Computed values

Calculations on PbO (plumbous oxide) [Fmm2] with HSE06 yield a theoretical electronic band gap of a single layer of 3.47 eV.